Simulation summary

When the etch step (*Si)2(*SiH)SiH + HCl(g) → (*Si)2SiHCl + *SiH2 (HCl breaking the Si-Si dimer bond; doped with P; P in place of a subsurface Si, two bonds from the site) on (100) silicon with a 2×1 dimer reconstruction and every dimer atom singly H-terminated (cell area 1.18 nm²) is calculated with transition-state theory on r2SCAN+rVV10 (remark: this method missed its lab check on barriers; a state is metallic, and so sensitive to the k-mesh; for very heavy doping, and the dopant's effect is uncertain by about 0.1 eV), the log10(k/s⁻¹) for barrier crossing from the adsorbed state at 25 °C is -7.0 and the log10(k/s⁻¹) for barrier crossing from the adsorbed state at 250 °C is 1.5.
We ran r²SCAN on the Be–vacancy complex (Be_Ga–V_Sb) in GaSb-I (charge 0, Cs symmetry, local vibrational mode: the 3rd highest of 3) and found that its mode kinetic energy fraction on the defect Be is 0.89, its higher of the kinetic energy distribution (KED) fractions for the 2 antimony atoms 2.42 Å from the defect's beryllium is 0.02, its squared amplitude of the normalised mass-weighted eigenvector on a Sb atom 2.42 Å from the defect Be, smaller of 2 such values is 0.02 and its angular deviation from ⟨111⟩ of the motion of the beryllium atom in the defect is 0 deg.
We ran PBEsol on HSE06 geometries on Si on Ga's site next to a vacancy of Ga in zinc-blende GaP [F-43m] (charge 0, spin 1, about Cs symmetry, nucleus: P with 4 Ga at 2.36 to 2.39 Å, 3.85 Å from the atom with the most spin, mean of 2 alike) and found that its Voronoi atomic spin population ρ is 0.039 electrons.
When Sb at the Σ13 (320)[001] symmetric tilt grain boundary in fcc Cu (one solute atom per 0.69 nm²) is calculated with r²SCAN (remark: only its sign was checked against measurements), the Rice-Wang change in work of separation per solute atom, solute at its most stable site on either fracture surface (negative if embrittling) is -1.34 eV and the change in work of separation per unit area (solute at its most stable site on either fracture surface) is -0.31 J m-2.
When a free-standing (-111) slab of monoclinic (P21/c) ZrO2 with 6 cation layers (clean surfaces, 1 substitutional Ce for Zr in a 44 Å² lateral cell, dopants in the second cation layer) is calculated with r2SCAN on r2SCAN+rVV10 geometries (remark: not checked against measurements), the E_sol per Ce (fluorite CeO2 → monoclinic ZrO2) is 0.816 eV per Ce and the change in vacuum-level offset upon doping (face nearer the dopants minus far face) is -0.02 eV.
When a 5-atom Co cluster on bare monoclinic WO3(001) (unreacted with the surface) is calculated with GGA-PBEsol (remark: the same calculation in r2SCAN+rVV10 missed its lab check; an atom lies within the surface; the flat form isn't level), the energy change on going from the flat-lying to the heaped or upright form is -0.55 eV.
We ran rev-vdW-DF2 on an ordered monolayer of the alkene C10H20 (C-H* + R-CH=CH2 → C-CH2CH2R*, R = octyl) on diamond(111), with one H on each top C atom (5.21 molecules per nm², 2 per cell) (remark: not checked against measurements) and found that its reaction energy per molecule relative to the uncoated surface and gas-phase molecules (negative = favorable) is -0.95 eV and its areal reaction energy ΔE/A (uncoated surface and gas as reference, ΔE < 0 favorable) is -5.0 eV/nm².
When the Al–Sn complex (Al_Zn–Sn_Zn) in wurtzite ZnO [P6_3mc, no. 186] (charge +1, Cs symmetry, local vibrational mode: the 2nd highest of 7) is calculated with RPBE at r2SCAN's lattice (remark: its lab check passed, but had no case like this; the structure may be metastable in r2SCAN), the harmonic wavenumber ν̃ is 718 cm⁻¹.